{"formula": "β-silicon nitride", "case": "silicon-site phosphorus, charge state -3, P relaxed off-center, resembling an interstitial–vacancy pair", "xc": "GGA-PBEsol", "P–N distance for the 3rd nearest N atom among the neighbors of P and of its initial site [angstrom]": 2.78, "P–N stretching force constant for the 3rd nearest N among the neighbors of P and of its initial site [eV/Å²]": 0.9, "P–N distance (4th nearest N among the neighbors of P and of its original site) [angstrom]": 3.55, "P–N bond-stretching force constant (4th closest N atom among the neighbours of P and of its original site) [eV/Å²]": -0.3}